K6IrCrF12 (R-3m) by GGA-PBE -> electron effective mass 2.77 m_e
HfZr2TiSe8 (Amm2) by GGA-PBE (remark: doubtful: the gap is so narrow that the bands may be inverted) -> electron effective mass 1.58 m_e
ZrSiC2 (P3m1), +1.6% biaxial strain in the (0001) plane by DFT-LDA -> electron effective mass 0.73 m_e
silver copper iodide (AgCu5I6) (Pm, #6), +1.5% uniaxial strain along [010] by GGA-PBE -> electron effective mass 0.15 m_e
Ga8P5As3 (Pm) by PBE+D3(BJ) -> electron effective mass 0.16 m_e
AlGa2PAs2 (P3m1, #156) by GGA-PBE -> electron effective mass 0.06 m_e
barium indate (Ima2, #46), +2% uniaxial strain along [100] by WC -> electron effective mass 0.24 m_e
GeSi2 (Cm) by GFN1-xTB (tight binding) (remark: doubtful: the gap is so narrow that the bands may be inverted) -> electron effective mass 0.31 m_e